Computed values

At the r²SCAN+rVV10 level, TlSc13Te20 [C2/m] shows a K0 of 24 GPa. At the r²SCAN+rVV10 level, N2OC2F33P5 [Cm] shows a K0 of 10 GPa. At the r²SCAN+rVV10 level, GaCuSiTe4 [I-4] shows a K0 of 41 GPa. According to DFT-r2SCAN, Sr3As2O6 [R-3] has a K0 of 76 GPa. According to DFT-r2SCAN, Ga2Pt3GeSi3 [Pmmn] has a K0 of 150 GPa. At the DFT-r2SCAN level, AlB12C6N10 [Amm2] shows a K0 of 116 GPa. According to DFT-r2SCAN, BiPtBa [P213] has a K0 of 50 GPa. According to DFT-r2SCAN, Re5K3Rb2O20 [I-4] has a K0 of 24 GPa. At the DFT-r2SCAN level, Zr14Mg6Sc10Ba2SiC19 [P-3m1] shows a K0 of 88 GPa. According to DFT-r2SCAN, Au3K2Te3 [Fdd2] has a K0 of 36 GPa. At the DFT-r2SCAN level, CdZnGe2P4 [I-4] shows a K0 of 79 GPa. At the DFT-r2SCAN level, CsThAu2Sb2 [P63/mmc] shows a K0 of 45 GPa. According to DFT-r2SCAN, Pd7Se4 [P-43m] has a K0 of 103 GPa. According to r²SCAN+rVV10, Ca4GeSiO8 [P21/m] has a K0 of 99 GPa. According to DFT-r2SCAN, Ni3Pd2Ag [P-1] has a K0 of 168 GPa. According to DFT-r2SCAN, Nb2BaO4 [Pbcm] has a K0 of 153 GPa. At the r²SCAN+rVV10 level, Sr3Mg3Te2O12 [Ia-3d] shows a K0 of 116 GPa. At the DFT-r2SCAN level, nickel(II) aluminate spinel shows a K0 of 211 GPa. At the DFT-r2SCAN level, Zr2ScN3 [Pnma] shows a K0 of 249 GPa. At the r²SCAN+U level, CoSbO4 [P-421m] shows a K0 of 212 GPa. At the DFT-r2SCAN level, SnMgI4 [Imma] shows a K0 of 13 GPa. At the DFT-r2SCAN level, NiCoLa2 [Amm2] shows a K0 of 41 GPa. According to r²SCAN+rVV10, CaMgAsI [P3m1] has a K0 of 40 GPa. At the r²SCAN+U level, CrSnAsO6 [P42nm] shows a K0 of 227 GPa. At the r²SCAN+rVV10 level, Zr2PS2 [R-3m] shows a K0 of 52 GPa. At the r²SCAN+rVV10 level, Sr2CaWO6 [P21/c] shows a K0 of 132 GPa. According to r²SCAN+rVV10, Sr3GeTe [Pnma] has a K0 of 27 GPa. At the DFT-r2SCAN level, Ta3Pr3N8 [P21/c] shows a K0 of 203 GPa. According to DFT-PBEsol, TiAl3Ga5O14 [P1] has a K0 of 217 GPa. At the r²SCAN+U level, Gd3CuO6 [P-1] shows a K0 of 137 GPa. At the DFT-r2SCAN level, CuSb2 [Pnnm] shows a K0 of 75 GPa. At the r²SCAN+rVV10 level, IrBi3Si4Te12 [R3] shows a K0 of 26 GPa.